Computed values

Calculations on Mg12Be12Al3Si22P47 (P1, no. 1) (spin-paired calculation) with LAK yield a formation energy of -0.42 eV/atom.
Calculations on Ti11N13(100) (Fmmm, no. 69) with r²SCAN yield a surface energy of 0.93 J/m2.
With r²SCAN, we obtain for SrIrTlH6(331) (F-43m, no. 216) a surface energy of 0.28 J/m2.
Calculations on BaZrP2 (P63/mmc, no. 194) with r²SCAN (remark: with most of the surface rearranged) yield an elongation of the equilibrium shape of 1.53, a flatness of the equilibrium shape of 1, a share of the equilibrium shape on its main form of face of 97 %, a mean surface energy of the equilibrium shape of 0.62 J/m², a formation energy of a 5 nm particle of -1.235 eV per atom and a sphericity of the equilibrium shape of 0.88.
With r²SCAN, we obtain for NaCaSbO4 (Pbcn, no. 60) a volume of 13.7 Å³/atom.
Calculations on ThZr2 (P6/mmm, no. 191) with r²SCAN+rVV10 yield a volume of 26.6 Å³/atom.
Calculations on CsCdInS3 (C2/c, no. 15) with r²SCAN+rVV10 yield a shear modulus of 13 GPa and a Young's modulus of 34 GPa.
Calculations on Li3NiFeSc3O8 (C222) with r²SCAN+U yield a largest atomic moment of 3.46 μB, a magnetisation of 0.00 T and a lead of parallel spins over the best other order of -33 meV per magnetic atom.
With the study of adsorption in HSE06 (starting from r²SCAN's structures), we obtain for Ta8W7Au6(001) (I4/mmm, no. 139) (remark: on one of two sides that nearly tie) an adsorption energy of H by HSE06 of -0.17 eV.
With r²SCAN+rVV10, we obtain for Cd3Al2Sn3As8 (I-43m) a formation energy of -0.23 eV/atom.
With r²SCAN+rVV10, we obtain for Sr4GeTe2 (Pnma, no. 62) a volume of 36.5 Å³/atom.
With r²SCAN+rVV10, we obtain for SrPbS2 (R-3m) a shear modulus of 33 GPa and a Young's modulus of 83 GPa.
Calculations on Mg on the Li site (Mg_Li) in LiAlO2 (I-42d, no. 122) with the study of a defect in HSE06 (with r²SCAN's lattice and size correction) yield a defect's donor level by HSE06, below the conduction-band bottom of 0.13 eV and a defect's deepest level by HSE06, from the nearer band edge of 0.13 eV.
Calculations on Sr29Sm2O32 (I4/mmm, no. 139) with r²SCAN yield a density of 5.11 g/cm³.
With r²SCAN, we obtain for Fe5Ni7 (C2/m, no. 12) a largest atomic moment of 3.10 μB, a magnetisation of 1.72 T, a size of the spin polarisation at Fermi level of 52 % and a lead of parallel spins over the best other order of 57 meV per magnetic atom.
Calculations on ordered Hf0.5Zr0.5O2(12-1) (P21/c, no. 14) (against: InP) with r²SCAN yield a semilocal ionisation energy of 7.46 eV and a semilocal electron affinity of 3.07 eV.